SrLa2Al2O7 [I4/mmm] (temperature: 300, grain: 20) was studied in Boltzmann equation in PET-MAD, on a structure that the potential relaxed and DFT didn't, where its average lattice thermal conductivity at room temperature for a grain size of 20 nm (BTE, machine-learning potential) equals 4.87 W m⁻¹ K⁻¹.

Within Boltzmann equation in PET-MAD, on a structure that the potential relaxed and DFT didn't, HfO2 [Pbcn] (temperature: 300, grain: 20) is found to have an average lattice thermal conductivity at room temperature for a grain size of 20 nm (BTE, machine-learning potential) of 4.13 W m⁻¹ K⁻¹.

CuAlO2 [R-3m] (temperature: 300, grain: 20) was studied in Boltzmann equation in PET-MAD, on a structure that the potential relaxed and DFT didn't, where its average lattice thermal conductivity at room temperature for a grain size of 20 nm (BTE, machine-learning potential) equals 16.11 W m⁻¹ K⁻¹.

LiCa3AlO2N2 [R3m] (temperature: 300, grain: 20) was studied in Boltzmann equation in PET-MAD, on a structure that the potential relaxed and DFT didn't, where its average lattice thermal conductivity at room temperature for a grain size of 20 nm (BTE, machine-learning potential) equals 5.57 W m⁻¹ K⁻¹.